Calculated properties

| crystal | symmetry | case | method | remark | result |
|---|---|---|---|---|---|
| monoclinic HfO2 | P21/c | F on O's site next to Ti on Hf's site, on the O site with 3 Hf neighbours at a mean 2.08 Å, net spin 0 μB at charge +1 and 1 μB at charge 0, in a metastable form at charge 0 | HISS | - | mass-weighted displacement ΔQ between the charge states (+1/0) 1.79 amu^½ Å; largest displacement of an atom between the charge states (+1/0) 0.14 Å |
| α-aluminum oxide | R-3c | V_O-V_O associate, net spin 1 μB at charge +3 and 0 μB at charge +2 | HSE06 | one charge is never the lowest (negative U); the pair isn't bound at some charges | mass-weighted displacement ΔQ between the charge states (+3/+2) 1.84 amu^½ Å; largest displacement of an atom between the charge states (+3/+2) 0.19 Å |
| zinc-blende ZnSe | F-43m | V_Zn center, net spin 1 μB at charge +1 and 0 μB at charge 0 | r2SCAN | the same atoms are lower as another defect; the spin is unsure; one charge would lose its carrier to a band; depends on the cell's size | mass-weighted displacement ΔQ between the charge states (+1/0) 1.44 amu^½ Å; largest displacement of an atom between the charge states (+1/0) 0.06 Å |
| interstitial-type O defect near the boundary of non-crystalline HfO2 on non-crystalline In2O3 | - | 1.7 Å into the amorphous HfO2 from interface 2, bonded to 2 In + 1 O at charge +2, bonded to 2 Hf + 1 In at charge -2 | HSE06 | one site in one model; includes a wider rearrangement of the stack; the defect moves or rebonds away from this site; not converged with the cell's size; this method missed its lab check; includes rebonding | mass-weighted displacement ΔQ between the charge states (0/-2) 35.4 amu^½ Å |
| zirconium orthosilicate | I4_1/amd | V_Zr center, net spin 1 μB at charge +1 and 0 μB at charge 0 | HSE06 | - | mass-weighted displacement ΔQ between the charge states (+1/0) 2.17 amu^½ Å; largest displacement of an atom between the charge states (+1/0) 0.18 Å |
| 4H-silicon carbide | - | H_i-O_i associate, net spin 1 μB at charge 0 and 0 μB at charge -1, in a metastable form at charge 0 | HSE06 | one charge is never the lowest (negative U) | mass-weighted displacement ΔQ between the charge states (0/-1) 0.78 amu^½ Å; largest displacement of an atom between the charge states (0/-1) 0.25 Å |
| zircon-type hafnium orthosilicate | - | Mn_Hf center, net spin 4 μB at charge +1 and 3 μB at charge 0 | r2SCAN | the spin is unsure | mass-weighted displacement ΔQ between the charge states (+1/0) 1.69 amu^½ Å; largest displacement of an atom between the charge states (+1/0) 0.07 Å |
| B4 zinc(II) oxide | - | Ga_Zn-V_O associate, net spin 0 μB at charge +3 and 1 μB at charge +2, in a metastable form at charge +3 | r2SCAN | one charge is never the lowest (negative U); the pair isn't bound at some charges | mass-weighted displacement ΔQ between the charge states (+3/+2) 6.02 amu^½ Å; largest displacement of an atom between the charge states (+3/+2) 0.56 Å |
| diamond cubic silicon | - | B_Si-C_i associate, net spin 0 μB at charge +1 and 1 μB at charge 0 | r2SCAN | one charge would lose its carrier to a band | mass-weighted displacement ΔQ between the charge states (+1/0) 5.90 amu^½ Å; largest displacement of an atom between the charge states (+1/0) 0.72 Å |
| IGZO | P2/m | Sn_In-W_In associate, with its cations ordered, on the In site with 6 O neighbours at a mean 2.19 Å and the In site with 6 O neighbours at a mean 2.19 Å, net spin 1 μB at charge +3 and 2 μB at charge +2, in a metastable form at charge +2 | HISS | the pair isn't bound at some charges | mass-weighted displacement ΔQ between the charge states (+3/+2) 2.07 amu^½ Å; largest displacement of an atom between the charge states (+3/+2) 0.14 Å |
| rutile SnO2 | P42/mnm | Rh on Sn's site, net spin 2 μB at charge +1 and 1 μB at charge 0 | HSE06 | - | mass-weighted displacement ΔQ between the charge states (+1/0) 1.22 amu^½ Å; largest displacement of an atom between the charge states (+1/0) 0.05 Å |
| rutile germania | - | Ru_Ge center, net spin 3 μB at charge +1 and 2 μB at charge 0 | r2SCAN | - | mass-weighted displacement ΔQ between the charge states (+1/0) 0.91 amu^½ Å; largest displacement of an atom between the charge states (+1/0) 0.04 Å |
| HfZrO4 | Pc | Mg on Hf's site next to interstitial H, net spin 1 μB at charge +2 and 0 μB at charge +1, in a metastable form at charge +1 | HISS | - | mass-weighted displacement ΔQ between the charge states (+2/+1) 3.13 amu^½ Å; largest displacement of an atom between the charge states (+2/+1) 0.27 Å |
| zinc-blende boron arsenide | - | H_i center, net spin 1 μB at charge 0 and 0 μB at charge -1, in a metastable form at charge -1 | r2SCAN | - | mass-weighted displacement ΔQ between the charge states (0/-1) 1.49 amu^½ Å; largest displacement of an atom between the charge states (0/-1) 0.16 Å |
| BN | F-43m | vanadium (V, which isn't a vacancy) on B's site, net spin 1 μB at charge +1 and 2 μB at charge 0 | HISS | - | mass-weighted displacement ΔQ between the charge states (+1/0) 0.54 amu^½ Å; largest displacement of an atom between the charge states (+1/0) 0.05 Å |
| Ge vacancy near the GeO2/Ge(001) interface | - | 0.1 Å into the amorphous GeO2 from interface 2, at a site bonded to 1 Ge + 3 O | HSE06 | one site in one model; one charge is only metastable; the defect moves or rebonds away from this site; includes a wider rearrangement of the stack; this method missed its lab check; includes rebonding | mass-weighted displacement ΔQ between the charge states (0/-2) 34.7 amu^½ Å |